Computed values

According to r2SCAN+rVV10, MoSe2Te2V [P3m1] has a density of states within about 0.4 eV of the Fermi energy of 0.228 states/eV per atom, a spin polarisation in the vicinity of the Fermi level of 14.68 % and a maximum local spin moment of 1.127 μ_B.
According to PBEsol, a (100)-oriented BaCuPdSb2 surface [P4/nmm] (7.0 Å film) has an electron work function of 3.98 eV.
At the r2SCAN level, the neutral V_O defect (next to 2 Ru) in Ba3CaO9Ru2 [P6_3/mmc] (30-atom cell) (remark: not the ground state) shows a mean outward displacement of first-shell atoms from the defect site of -0.024 Å and a displacement d_max of the most displaced host atom of 0.262 Å.
At the GW (G0W0@r2SCAN) level, BaS3Sr2 [P-3m1] shows a calculated width of the largest electronic gap close to EF of 3.954 eV and a calculated energy gap between occupied and unoccupied states of 3.954 eV.
At the PBEsol level, the (11-20) face of LuScO3 (lutetium scandate) [P6_3/mmc] (7.0 Å film) shows a conduction band minimum below the vacuum level of 1.93 eV.
At the r2SCAN level, the (010) surface of Ag2AsSe3 [Imm2] (12.0 Å film) shows a surface energy of 0.23 J/m2.
At the r2SCAN+D3(BJ) level, the Sb_Te defect in OTeZr [P4/nmm] (1 in 8) shows a lattice parameter a of 3.628 Å, a cell length c of 9.017 Å, an average distance from the dopant site to its 12 nearest neighbors of 3.435 Å and a relative variation of the volume per atom of -0.207 %.
According to r2SCAN+D3(BJ)-ATM, S substituting for As in AgAl3As2Se2 [P-4m2] (1 in 8) has a calculated width of the largest electronic gap close to EF of 1.435 eV and a calculated energy gap between occupied and unoccupied states of 0.000 eV.
According to r2SCAN, the (0001) surface of Au2Ga2Sb [P63/mmc] (12.8 Å film) has a surface energy of 0.65 J/m2.
At the PBEsol level, the (110) surface of rock-salt ScSe [Fm-3m] (15.3 Å film) shows an electron work function of 3.25 eV.
At the HSE06 level, CdP2Rb4 [R-3m] shows a calculated band gap of 1.26 eV.
At the PBEsol level, the neutral Cu_Rh defect (site 1 of 3) in Al8Cu2Ni3Rh3 [P4/mmm] (32-atom cell, from the pure elements) shows a formation enthalpy of 1.42 eV.
At the WC level, the (100) surface of Rh2Pd [I4/mmm] (8.1 Å film) shows a density of states within about 0.2 eV of the Fermi energy of 1.865 states/eV per atom.
At the HSE12s level, a sheet of CdSnSCl2 [Cmcm] (2 layers) shows an effective mass of electrons of 0.48 m₀.
At the PBEsol level, the (110) surface of CoSn4 [I41/acd] (4.3 Å film) shows an avg. NN distance rNN of 2.533 Å, a distance between the top and bottom atomic planes of the slab of 3.785 Å and a shortest interatomic distance of 2.482 Å.
According to r2SCAN, AsGaIn5P5 [Pmm2] has a lattice parameter a of 4.141 Å, a b of 4.141 Å and a cell length c of 17.63 Å.